First-principles data

Within r2SCAN ΔSCF on HSE06 geometries, a Ga atom (bonded to 1 H at 1.84 Å and 4 N at 1.97 to 2.04 Å; bonded to the added H; 4.2 Å into the Al0.25Ga0.75N from the interface at the Ga face (0001) of GaN) at interstitial H (charge -1; 4.8 Å into the Al0.25Ga0.75N from the interface at the Ga face (0001) of GaN) in a stack of pseudomorphic Al0.25Ga0.75N on GaN(0001) (remark: atoms' shifts narrowly missed their lab check; one small model of the interface; the alloy is an ordered stand-in; includes this model's interface dipole) is found to have a Ga 2p core-level shift (CLS) from the mean binding energy inside the GaN in the absence of the defect of -0.58 eV.

A Ga atom (with a share of the trapped electrons; neighbours O at 1.88, 1.95 and 1.97 Å; nearest metal Zn at 2.40 Å; 5.83 Å from the defect) at interstitial H (charge -1; as a hydroxyl; nearest metals Zn at 2.2 Å, Zn at 2.4 Å, Zn at 2.5 Å, Zn at 2.6 Å and Zn at 2.7 Å) in amorphous Ga-Zn oxide (Ga:Zn = 1:2) was studied in HSE06 ΔSCF on r2SCAN geometries (remark: not checked against measurements; a learned potential made the glass; metals trap two of the electrons, and in HSE06 such forms are almost never as stable as charge +1; includes a lasting rearrangement of the glass; without the cell's charged background, about 0.2 eV higher per unit of positive charge), where its Ga 2p core-level shift (CLS) from the mean Ga binding energy in the pristine film equals -0.56 eV.

Within LAK ΔSCF on r2SCAN geometries, a metal with a share of the trapped electrons at interstitial H (charge -1; with two electrons trapped on metals) in a-InGaZnO₄ (cooling rate 3 K/ps) (remark: not checked against measurements; a learned potential made the glass; without the cell's charged background, about 0.2 eV higher per unit of positive charge; some sites may ionize in a larger cell; most sites include a lasting rearrangement of the glass; most sites are probably less stable than at charge +1) is found to have a Ga 2p core-level shift (CLS) averaged over 11 Ga sites and referenced to the mean Ga binding energy in the defect-free film of -0.49 eV, a minimum Ga 2p core-level binding-energy shift over 11 Ga sites (relative to the Ga mean in the defect-free film) of -1.20 eV, a Ga 2p core-level binding energy shift relative to the Ga average in the defect-free film (maximum over 11 sites where the atom is Ga) of -0.12 eV, a Zn 2p core-level shift (CLS) averaged over 6 Zn sites and referenced to the mean Zn binding energy in the defect-free film of -0.09 eV, a minimum Zn 2p core-level binding-energy shift over 6 Zn sites (relative to the Zn mean in the defect-free film) of -0.25 eV and a Zn 2p core-level binding energy shift relative to the Zn average in the defect-free film (maximum over 6 sites where the atom is Zn) of 0.06 eV.

Within PBEsol ΔSCF on r2SCAN geometries, the O(P)–O(P) complex in zinc-blende GaP in F4̄3m, #216 (charge +2, atom: Ga with 2 O at 1.98 Å and 2 P at 2.43 Å, 2.0 Å from the defect) (remark: such values missed their lab check, which had only other elements; one k-point can split like atoms by about 0.3 eV) is found to have a Ga 2p core-level shift relative to the perfect crystal of 1.17 eV.

Within HSE06 ΔSCF, a Ga atom (bonded to 3 N at 1.96 to 1.97 Å and 1 Ga at 2.85 Å; 1.9 Å from the defect's centre; 3.7 Å into the GaN from the interface) at an N vacancy (charge 0; spin moment 1 μB; 4.4 Å into the GaN from the interface) in a stack of GaN(11̄00) with an overlayer of SiO₂ (remark: atoms' shifts narrowly missed their lab check; one small model of the interface; the mean of any spin-split line) is found to have a Ga 2p core-level shift (CLS) from the mean binding energy inside the GaN in the absence of the defect of -0.24 eV.

A Ga atom (with a share of the trapped electrons; neighbours O at 1.89, 1.91 and 1.97 Å; nearest metal Ga at 2.53 Å; 3.12 Å from the defect) at an O vacancy holding one H (charge -1; as H on metal; the missing O was bonded to 2 Ga and 1 Zn; nearest metals Ga at 1.8 Å, Ga at 1.9 Å, Ga at 3.1 Å, Ga at 3.1 Å and Zn at 3.3 Å) in amorphous gallium-zinc oxide (2:1 Ga:Zn) was studied in r2SCAN ΔSCF (remark: not checked against measurements; a learned potential made the glass; metals trap two of the electrons; without the cell's charged background, about 0.2 eV higher per unit of positive charge), where its Ga 2p core-level shift (CLS) from the mean Ga binding energy in the pristine film equals -0.35 eV.

Within LAK ΔSCF on r2SCAN geometries, a Ga atom (with a share of the trapped electrons; neighbours O at 1.89, 1.89 and 1.93 Å; nearest metal Ga at 2.54 Å; 4.1 Å from the defect) at interstitial H (charge -1; as a hydroxyl; nearest metals Ga at 2.4 Å, Ga at 2.5 Å, Ga at 2.7 Å, Ga at 2.7 Å and Ga at 2.8 Å) in amorphous Ga₂O₃ (a-Ga₂O₃) (remark: not checked against measurements; a learned potential made the glass; metals trap two of the electrons; without the cell's charged background, about 0.2 eV higher per unit of positive charge) is found to have a Ga 2p core-level shift (CLS) from the mean Ga binding energy in the pristine film of -1.04 eV.

Within HSE06 ΔSCF, a Ga atom (bonded to 4 O at 1.78 to 1.93 Å; 4.3 Å from the defect's centre; 1.1 Å into the amorphous InGaZnO4 from the interface) at C on O's site with added H (charge +5; 5.2 Å into the amorphous InGaZnO4 from the interface) in a stack of amorphous InGaZnO₄ with an amorphous SiO₂ overlayer (remark: atoms' shifts narrowly missed their lab check; one small model of the interface; includes a wider rearrangement of the stack; an unsure alignment; atoms move off their sites) is found to have a Ga 2p BE shift vs. the same atom without the defect of 0.66 eV.

A Ga atom (bonded to 4 N at 1.94 to 1.97 Å; 3.6 Å from the defect's centre; 4.0 Å into the GaN from the interface at the N face (000-1) of GaN) at interstitial H (charge +1; 5.2 Å into the GaN from the interface at the N face (000-1) of GaN) in a stack of Si₃N₄ on polar GaN surfaces was studied in r2SCAN ΔSCF on HSE06 geometries (remark: atoms' shifts narrowly missed their lab check; one small model of the interface), where its Ga 2p core-level shift (CLS) from the mean binding energy inside the GaN in the absence of the defect equals 0.50 eV.

Within HSE06 ΔSCF on r2SCAN geometries, a Ga atom (neighbours O at 1.79, 1.79, 1.88 and 1.95 Å; nearest metal Ga at 2.62 Å; 2.44 Å from the defect) at an O vacancy (charge +2; the missing O was bonded to 2 Ga and 1 Zn; nearest metals Zn at 2.1 Å, Ga at 2.4 Å, Ga at 2.6 Å, Ga at 2.9 Å and Ga at 3.2 Å) in amorphous Ga-Zn oxide (Ga:Zn = 5:1) (remark: not checked against measurements; a learned potential made the glass; without the cell's charged background, about 0.2 eV higher per unit of positive charge) is found to have a Ga 2p core-level shift (CLS) from the mean Ga binding energy in the pristine film of 0.66 eV.

A Ga atom (neighbours O at 1.82, 1.87, 1.99, 2.01 and 2.03 Å; nearest metal In at 3.12 Å; 2.8 Å from the defect) at interstitial H (charge +1; as a hydroxyl; nearest metals Zn at 2.3 Å, In at 2.4 Å, Ga at 2.6 Å, In at 2.6 Å and Ga at 2.8 Å) in amorphous 1:2:1 indium-gallium-zinc oxide was studied in r2SCAN ΔSCF (remark: not checked against measurements; a learned potential made the glass; without the cell's charged background, about 0.2 eV higher per unit of positive charge), where its Ga 2p core-level shift (CLS) from the mean Ga binding energy in the pristine film equals 0.10 eV.

Within r2SCAN ΔSCF, a Ga atom (neighbours O at 1.78, 1.83, 1.84 and 1.93 Å; nearest metal In at 3.02 Å) in amorphous indium-gallium oxide (3:1 In:Ga) (quenched, defect-free, sample ID 6) (remark: not checked against measurements; a learned potential made the glass) is found to have a Ga 2p core-level shift (CLS) from the mean Ga binding energy in the pristine film of 0.00 eV.

Within HSE06 ΔSCF on r2SCAN geometries, a Ga atom (neighbours O at 1.84, 1.92, 1.95 and 2.09 Å; H at 1.63 Å; nearest metal Ga at 3.02 Å; 1.63 Å from the defect) at an O vacancy holding two H (charge 0; as two H on metals; the missing O was bonded to 2 In and 1 Ga; nearest metals Ga at 1.7 Å, In at 2.2 Å, In at 2.2 Å, In at 3.6 Å and Ga at 3.7 Å) in amorphous indium-gallium oxide (1:1 In:Ga) (remark: not checked against measurements; a learned potential made the glass) is found to have a Ga 2p core-level shift (CLS) from the mean Ga binding energy in the pristine film of -0.24 eV.

A Ga atom (neighbours O at 1.82, 1.86, 1.91 and 1.94 Å; nearest metal Ga at 3.03 Å; 3.27 Å from the defect) at interstitial H (charge +1; as a hydroxyl; nearest metals Ga at 2.4 Å, Ga at 2.4 Å, Ga at 2.8 Å, Zn at 2.9 Å and Ga at 3.0 Å) in amorphous 1:4:1 indium-gallium-zinc oxide was studied in r2SCAN ΔSCF (remark: not checked against measurements; a learned potential made the glass; without the cell's charged background, about 0.2 eV higher per unit of positive charge), where its Ga 2p core-level shift (CLS) from the mean Ga binding energy in the pristine film equals 0.63 eV.

A Ga atom (bonded to 4 O at 1.80 to 1.94 Å; 3.7 Å from the defect's centre; 1.1 Å into the amorphous In3GaZn2O8 from the interface) at an O vacancy with added 2 H (charge +4; 0.3 Å into the amorphous In3GaZn2O8 from the interface) in a stack of amorphous In₃GaZn₂O₈ with an amorphous HfO₂ overlayer was studied in PBEsol ΔSCF on HSE06 geometries (remark: atoms' shifts narrowly missed their lab check; one small model of the interface; includes a wider rearrangement of the stack; the passivant doesn't stay bonded at the defect), where its Ga 2p BE shift vs. the same atom without the defect equals 0.75 eV, its Ga 2p initial-state shift referenced to the same atom without the defect equals 0.80 eV and its Ga 2p chemical shift due to final-state effects, relative to the same atom in the defect-free system equals -0.05 eV.

Within HSE06 ΔSCF on r2SCAN geometries, a Ga atom (neighbours O at 1.85, 1.87 and 1.87 Å; H at 1.61 Å; nearest metal Zn at 2.87 Å; 1.61 Å from the defect) at an O vacancy holding one H (charge +1; as H on metal; the missing O was bonded to 2 Ga and 2 Zn; nearest metals Zn at 1.7 Å, Ga at 1.9 Å, Ga at 2.3 Å, Zn at 2.4 Å and Ga at 3.4 Å) in amorphous In-Ga-Zn oxide (In:Ga:Zn = 1:3:2) (remark: not checked against measurements; a learned potential made the glass; without the cell's charged background, about 0.2 eV higher per unit of positive charge) is found to have a Ga 2p core-level shift (CLS) from the mean Ga binding energy in the pristine film of 0.24 eV.

Within HSE06 ΔSCF on r2SCAN geometries, the Ga(Al)–Zn(Al) complex in wurtzite AlN in P6₃mc, #186 (charge -1, atom: Ga with 4 N at 1.91 to 1.96 Å, part of the defect) (remark: such values missed their lab check, which had only other elements) is found to have a Ga 2p core-level binding energy shift relative to substitutional Ga on the Al site in charge state 0 of -0.61 eV.

Within HSE06 ΔSCF on r2SCAN geometries, a Ga atom (neighbours O at 1.81, 1.85 and 1.87 Å; H at 1.59 Å; nearest metal In at 3.35 Å; 1.59 Å from the defect) at an O vacancy holding one H (charge -1; as H on metal; the missing O was bonded to 3 Ga; nearest metals Ga at 1.6 Å, Ga at 2.1 Å, Ga at 2.9 Å, In at 3.1 Å and In at 3.4 Å) in amorphous indium-gallium oxide (1:2 In:Ga) (remark: not checked against measurements; a learned potential made the glass; metals trap two of the electrons, and in HSE06 such forms are almost never as stable as charge +1; includes a lasting rearrangement of the glass; without the cell's charged background, about 0.2 eV higher per unit of positive charge) is found to have a Ga 2p core-level shift (CLS) from the mean Ga binding energy in the pristine film of -0.17 eV.

Within r2SCAN ΔSCF, a Ga atom (neighbours O at 1.86, 1.89, 1.91, 1.91 and 2.28 Å; nearest metal Zn at 2.99 Å; 2.0 Å from the defect) at an O vacancy (charge +2; the missing O was bonded to 2 Ga and 1 Zn; nearest metals Zn at 1.8 Å, Ga at 2.0 Å, Ga at 2.4 Å, Ga at 3.0 Å and Zn at 3.2 Å) in amorphous gallium-zinc oxide (1:1 Ga:Zn) (remark: not checked against measurements; a learned potential made the glass; without the cell's charged background, about 0.2 eV higher per unit of positive charge) is found to have a Ga 2p core-level shift (CLS) from the mean Ga binding energy in the pristine film of 0.43 eV.

Within r2SCAN ΔSCF on HSE06 geometries, a Ga atom (bonded to 4 O at 1.83 to 1.88 Å; 3.4 Å from the defect's centre; 4.5 Å into the amorphous InGaZn4O7 from the interface) at N on O's site with added H (charge +6; 4.0 Å into the amorphous InGaZn4O7 from the interface) in a stack of amorphous HfO2 on amorphous InGaZn4O7 (remark: atoms' shifts narrowly missed their lab check; one small model of the interface; includes a wider rearrangement of the stack; an unsure alignment; atoms move off their sites) is found to have a Ga 2p BE shift vs. the same atom without the defect of 0.60 eV.

Within HSE06 ΔSCF, a Ga atom (bonded to 1 N at 1.91 Å and 4 O at 1.93 to 2.11 Å; bonded to the added N; 0.9 Å into the amorphous In3GaZn2O8 from the interface) at an O vacancy with added N (charge -1; 0.1 Å into the amorphous In3GaZn2O8 from the interface) in a stack of amorphous In₃GaZn₂O₈ with an amorphous Al₂O₃ overlayer (remark: atoms' shifts narrowly missed their lab check; one small model of the interface) is found to have a Ga 2p BE shift vs. the same atom without the defect of -0.57 eV.

A Ga atom (neighbours O at 1.82, 1.85, 1.85 and 1.95 Å; nearest metal In at 3.05 Å) in amorphous 1:3:6 indium-gallium-zinc oxide (quenched, defect-free, sample ID 8) was studied in HSE06 ΔSCF on r2SCAN geometries (remark: not checked against measurements; a learned potential made the glass), where its Ga 2p core-level shift (CLS) from the mean Ga binding energy in the pristine film equals 0.19 eV.

A Ga atom (with a share of the trapped electrons; neighbours O at 1.96, 2.01, 2.02 and 2.11 Å; nearest metal Ga at 2.45 Å; 3.15 Å from the defect) at interstitial H (charge -1; as a hydroxyl; nearest metals Ga at 2.3 Å, Ga at 2.8 Å, Ga at 2.8 Å, Ga at 2.8 Å and Ga at 3.2 Å) in amorphous In-Ga oxide (In:Ga = 1:5) was studied in r2SCAN ΔSCF (remark: not checked against measurements; a learned potential made the glass; the structure isn't a minimum in HSE06; metals trap two of the electrons, and in HSE06 such forms are almost never as stable as charge +1; without the cell's charged background, about 0.2 eV higher per unit of positive charge), where its Ga 2p core-level shift (CLS) from the mean Ga binding energy in the pristine film equals -0.60 eV.

Within r2SCAN ΔSCF, a Ga atom (with a share of the trapped electrons; neighbours O at 1.91, 1.93 and 2.00 Å; nearest metal Zn at 2.60 Å; 1.48 Å from the defect) at an O vacancy (charge 0; the missing O was bonded to 1 Ga and 2 Zn; nearest metals Ga at 1.5 Å, Zn at 1.5 Å, Zn at 2.2 Å, Zn at 3.2 Å and Zn at 3.6 Å) in amorphous gallium-zinc oxide (1:5 Ga:Zn) (remark: not checked against measurements; a learned potential made the glass) is found to have a Ga 2p core-level shift (CLS) from the mean Ga binding energy in the pristine film of -0.43 eV.

Within r2SCAN ΔSCF, Rhᵢ in zinc-blende GaAs in F4̄3m, #216 (charge -1, atom: Ga with 4 As at 2.45 to 2.56 Å and 1 Rh at 2.47 Å, 2.5 Å from the defect) (remark: such values missed their lab check, which had only other elements; one k-point can split like atoms by about 0.3 eV) is found to have a Ga 2p core-level shift relative to the perfect crystal of -0.64 eV, an initial-state Ga 2p binding-energy shift with respect to the pristine crystal of -0.56 eV and a final-state term of the Ga 2p CLS (referenced to the defect-free bulk) of -0.08 eV.

A Ga atom (bonded to 3 N at 1.96 to 1.98 Å; 1.9 Å from the defect's centre; 5.8 Å into the Al0.25Ga0.75N from the interface at the metal face (0001) of Al0.25Ga0.75N) at an N vacancy (charge +1; 5.8 Å into the Al0.25Ga0.75N from the interface at the N face (000-1) of Al0.25Ga0.75N) in a stack of Si3N4 on the polar faces of Al0.25Ga0.75N was studied in r2SCAN ΔSCF on HSE06 geometries (remark: atoms' shifts narrowly missed their lab check; one small model of the interface), where its Ga 2p BE shift vs. the same atom without the defect equals 0.22 eV.

A Ga atom (with a share of the trapped electrons; neighbours O at 1.86, 1.87 and 1.97 Å; nearest metal Ga at 2.39 Å; 2.34 Å from the defect) at interstitial H (charge -1; as a hydroxyl; nearest metals Ga at 2.3 Å, Zn at 2.5 Å, In at 2.6 Å, Ga at 3.1 Å and In at 3.1 Å) in amorphous In-Ga-Zn oxide (In:Ga:Zn = 2:3:1) was studied in HSE06 ΔSCF on r2SCAN geometries (remark: not checked against measurements; a learned potential made the glass; metals trap two of the electrons, and in HSE06 such forms are almost never as stable as charge +1; includes a lasting rearrangement of the glass; without the cell's charged background, about 0.2 eV higher per unit of positive charge), where its Ga 2p core-level shift (CLS) from the mean Ga binding energy in the pristine film equals -0.50 eV.

Within LAK ΔSCF on r2SCAN geometries, a Ga atom (with a share of the trapped electrons; neighbours O at 1.86, 1.95 and 1.98 Å; nearest metal In at 2.62 Å; 1.84 Å from the defect) at an O vacancy holding one H (charge -1; as H on metal; the missing O was bonded to 3 In and 1 Ga; nearest metals Ga at 1.8 Å, In at 2.2 Å, In at 2.4 Å, In at 2.5 Å and Ga at 3.4 Å) in amorphous 2:1:2 indium-gallium-zinc oxide (remark: not checked against measurements; a learned potential made the glass; it may ionize in a larger cell; metals trap two of the electrons, and in HSE06 such forms are almost never as stable as charge +1; without the cell's charged background, about 0.2 eV higher per unit of positive charge) is found to have a Ga 2p core-level shift (CLS) from the mean Ga binding energy in the pristine film of -0.35 eV.

Within LAK ΔSCF on r2SCAN geometries, a Ga atom (neighbours O at 1.88, 1.89, 1.90, 2.04 and 2.09 Å; nearest metal In at 3.13 Å; 2.39 Å from the defect) at interstitial H (charge +1; as a hydroxyl; nearest metals Zn at 2.3 Å, Ga at 2.4 Å, In at 2.6 Å, Ga at 3.0 Å and In at 3.0 Å) in amorphous 3:2:1 indium-gallium-zinc oxide (remark: not checked against measurements; a learned potential made the glass; without the cell's charged background, about 0.2 eV higher per unit of positive charge) is found to have a Ga 2p core-level shift (CLS) from the mean Ga binding energy in the pristine film of 0.24 eV.